Formula, Symmetry, Theory, Result
TaCuAl, #38, r2SCAN meta-GGA, hyperbolic bandwidth 0.00 eV; CIELAB chroma C*_ab 5; CIELAB lightness 79; CIELAB a* 0.00; yellowness (b*) 5; minimum ħω_p over polarizations 2.03 eV
Ta6Nb3Te2S3, P21/m, r2SCAN+rVV10, hyperbolic bandwidth 0.00 eV; CIELAB chroma C*_ab 3; CIELAB lightness 77; CIELAB a* 1; yellowness (b*) 2.7; minimum ħω_p over polarizations 1.54 eV
ErCoC, P42/mmc, r2SCAN meta-GGA, hyperbolic bandwidth 0.00 eV; CIELAB chroma C*_ab 4; CIELAB lightness 75; CIELAB a* -2; yellowness (b*) 4; solar absorptance of a flat surface 50 %
Ti₄WC₅, #87, r2SCAN meta-GGA, hyperbolic bandwidth 0.00 eV; CIELAB chroma C*_ab 6; CIELAB lightness 69.6; CIELAB a* -1; yellowness (b*) -6; minimum ħω_p over polarizations 4.50 eV
ThZnGe2, I4/mmm, r2SCAN+rVV10, hyperbolic bandwidth 0.00 eV; CIELAB chroma C*_ab 6; CIELAB lightness 77; CIELAB a* -1; yellowness (b*) -5; minimum ħω_p over polarizations 1.53 eV
TiNiGa, #189, r2SCAN meta-GGA, hyperbolic bandwidth 0.22 eV; CIELAB chroma C*_ab 1; CIELAB lightness 80; CIELAB a* 1; yellowness (b*) 1; minimum ħω_p over polarizations 0.80 eV
MgPd₂Si, #63, r2SCAN meta-GGA, hyperbolic bandwidth 0.00 eV; CIELAB chroma C*_ab 5; CIELAB lightness 80; CIELAB a* 1; yellowness (b*) 5; minimum ħω_p over polarizations 4.35 eV
α-Ta₂C, -, r2SCAN meta-GGA, hyperbolic bandwidth 0.00 eV; CIELAB chroma C*_ab 3; CIELAB lightness 76; CIELAB a* 0.00; yellowness (b*) 3; minimum ħω_p over polarizations 3.72 eV
Ca₃Ga₁₁, #71, r2SCAN+rVV10, hyperbolic bandwidth 0.00 eV; CIELAB chroma C*_ab 2; CIELAB lightness 84; CIELAB a* 0.00; yellowness (b*) -2; minimum ħω_p over polarizations 4.36 eV
CaFeO₃, #62, r2SCAN meta-GGA, hyperbolic bandwidth 0.00 eV; CIELAB chroma C*_ab 11; CIELAB lightness 66.2; CIELAB a* -1; yellowness (b*) -11; minimum ħω_p over polarizations 3.41 eV
Bi3AsSe2, C2/c, r2SCAN+rVV10, hyperbolic bandwidth 0.00 eV; CIELAB chroma C*_ab 2; CIELAB lightness 89.4; CIELAB a* 0.00; yellowness (b*) -2; minimum ħω_p over polarizations 4.62 eV
Sr4NiZn3, Pmm2, r2SCAN meta-GGA, hyperbolic bandwidth 0.00 eV; CIELAB chroma C*_ab 4; CIELAB lightness 82.6; CIELAB a* 1; yellowness (b*) 4; minimum ħω_p over polarizations 2.30 eV
Pt₇Cu₅, #25, r2SCAN meta-GGA, hyperbolic bandwidth 0.00 eV; CIELAB chroma C*_ab 5; CIELAB lightness 86; CIELAB a* 1; yellowness (b*) 5; minimum ħω_p over polarizations 4.18 eV
HfCu, Cmcm, r2SCAN meta-GGA, hyperbolic bandwidth 0.00 eV; CIELAB chroma C*_ab 10; CIELAB lightness 79; CIELAB a* -1; yellowness (b*) 10; minimum ħω_p over polarizations 3.58 eV
Hf₃Si, #86, r2SCAN meta-GGA, hyperbolic bandwidth 0.00 eV; CIELAB chroma C*_ab 5; CIELAB lightness 77; CIELAB a* 0.00; yellowness (b*) 5; minimum ħω_p over polarizations 1.30 eV
CsNb₄O₆, #123, r2SCAN meta-GGA, hyperbolic bandwidth 0.00 eV; CIELAB chroma C*_ab 6; CIELAB lightness 69; CIELAB a* 5; yellowness (b*) -3; minimum ħω_p over polarizations 3.26 eV
Hf₃SnN, #63, r2SCAN meta-GGA, hyperbolic bandwidth 0.00 eV; CIELAB chroma C*_ab 8; CIELAB lightness 75.5; CIELAB a* 1; yellowness (b*) 8; minimum ħω_p over polarizations 2.27 eV
ErCu₂Ga₂, #129, r2SCAN meta-GGA, hyperbolic bandwidth 0.00 eV; CIELAB chroma C*_ab 13; CIELAB lightness 79; CIELAB a* 7; yellowness (b*) 11; minimum ħω_p over polarizations 6.22 eV
CrSi2-type TaGe₂, -, r2SCAN+rVV10, hyperbolic bandwidth 0.00 eV; CIELAB chroma C*_ab 2; CIELAB lightness 80; CIELAB a* -2; yellowness (b*) 1; minimum ħω_p over polarizations 3.80 eV
Sc₆FeSb₂, #189, r2SCAN meta-GGA, hyperbolic bandwidth 0.00 eV; CIELAB chroma C*_ab 4; CIELAB lightness 72; CIELAB a* 2; yellowness (b*) 3; minimum ħω_p over polarizations 1.68 eV
Th₂Rh₂Cd, #127, r2SCAN meta-GGA, hyperbolic bandwidth 0.00 eV; CIELAB chroma C*_ab 3; CIELAB lightness 79; CIELAB a* 3; yellowness (b*) 1; minimum ħω_p over polarizations 3.53 eV
Dy6Ni2Ga, Immm, r2SCAN meta-GGA, hyperbolic bandwidth 0.00 eV; CIELAB chroma C*_ab 4; CIELAB lightness 79; CIELAB a* 1; yellowness (b*) 4; minimum ħω_p over polarizations 1.54 eV
VW2MnB4, Imm2, r2SCAN meta-GGA, hyperbolic bandwidth 0.00 eV; CIELAB chroma C*_ab 3; CIELAB lightness 78.7; CIELAB a* 0.00; yellowness (b*) 3; minimum ħω_p over polarizations 2.03 eV
Zr3TlS, Pm-3m, r2SCAN meta-GGA, hyperbolic bandwidth 0.00 eV; CIELAB chroma C*_ab 4; CIELAB lightness 79; CIELAB a* -1; yellowness (b*) -4; minimum ħω_p over polarizations 3.24 eV
Sc₂Mo, #129, r2SCAN meta-GGA, hyperbolic bandwidth 0.00 eV; CIELAB chroma C*_ab 2; CIELAB lightness 76; CIELAB a* -1; yellowness (b*) 2; minimum ħω_p over polarizations 1.92 eV
Hg₄In₅Te, #166, r2SCAN+rVV10, hyperbolic bandwidth 0.00 eV; CIELAB chroma C*_ab 1; CIELAB lightness 89; CIELAB a* 1; yellowness (b*) 0.0; minimum ħω_p over polarizations 5.61 eV
La₂Pd₁₅Au₂, #166, r2SCAN meta-GGA, hyperbolic bandwidth 0.00 eV; CIELAB chroma C*_ab 1; CIELAB lightness 79; CIELAB a* 0.00; yellowness (b*) 1; minimum ħω_p over polarizations 2.73 eV
PaC, #225, r2SCAN+rVV10, hyperbolic bandwidth 0.00 eV; CIELAB chroma C*_ab 1; CIELAB lightness 66.8; CIELAB a* 1; yellowness (b*) 1; minimum ħω_p over polarizations 5.76 eV
Nb₃Si, #82, r2SCAN meta-GGA, hyperbolic bandwidth 0.00 eV; CIELAB chroma C*_ab 2; CIELAB lightness 80; CIELAB a* 1; yellowness (b*) 2; minimum ħω_p over polarizations 1.49 eV
KIn2Sb2, C2/m, r2SCAN+rVV10, hyperbolic bandwidth 0.68 eV; CIELAB chroma C*_ab 8; CIELAB lightness 67.9; CIELAB a* -1; yellowness (b*) -8; minimum ħω_p over polarizations 0.31 eV
NbMo5, Cmmm, r2SCAN meta-GGA, hyperbolic bandwidth 0.00 eV; CIELAB chroma C*_ab 1; CIELAB lightness 81.7; CIELAB a* 0.00; yellowness (b*) 0.0; minimum ħω_p over polarizations 7.40 eV
Tb₂MgGe₂, #127, r2SCAN meta-GGA, hyperbolic bandwidth 0.00 eV; CIELAB chroma C*_ab 2; CIELAB lightness 75; CIELAB a* -1; yellowness (b*) 1; minimum ħω_p over polarizations 2.34 eV